Computed values

KCd4As3 (R-3m), neutral K vacancy, 32-atom cell; r²SCAN; DOS within ~0.4 eV of EF 0.224 states/eV per atom
tetragonal HfTiNi2Cu2In2 (P-4m2); HSE; DOS within ~0.4 eV of EF 0.329 states/eV per atom